Calculated properties

α-cristobalite SiO2(101) with 4.9 F per nm², etch step (*O)SiF3 + HF(g) → *OH + SiF4(g) (HF breaking the last Si-O back bond; once the site has reacted with 2 HF), 1.63 nm² cell | transition-state theory on rev-vdW-DF2//r2SCAN+rVV10 (remark: r2SCAN+rVV10 missed its lab check on barriers) | log10 of the forward rate per vacant site (s⁻¹) from the gas at a reactant partial pressure of 1 Torr and 25 °C: -12.2 | log10 of the forward rate per vacant site (s⁻¹) from the gas at a reactant partial pressure of 1 Torr and 250 °C: -6.1 | log10 of the forward rate per vacant site (s⁻¹) from the gas at a reactant partial pressure of 1 Torr and 600 °C: -2.8 | log10 of the elementary-step rate constant in s⁻¹ from the adsorbed state at T = 25 °C: -7.1 | log10 of the elementary-step rate constant in s⁻¹ from the adsorbed state at T = 250 °C: 1.0 | log10 of the elementary-step rate constant in s⁻¹ from the adsorbed state at T = 600 °C: 5.3
Ge(111), with one H on each top Ge atom, etch step (*Ge)3GeH + H2(g) → (*Ge)2GeH2 + *GeH (H2 breaking the Ge-Ge back bond), 1.25 nm² cell | transition-state theory on r2SCAN+rVV10 (remark: this method missed its lab check on barriers) | log10 of the forward rate per vacant site (s⁻¹) from the gas at a reactant partial pressure of 1 Torr and 25 °C: -41.9 | log10 of the forward rate per vacant site (s⁻¹) from the gas at a reactant partial pressure of 1 Torr and 250 °C: -21.9 | log10 of the forward rate per vacant site (s⁻¹) from the gas at a reactant partial pressure of 1 Torr and 600 °C: -11.3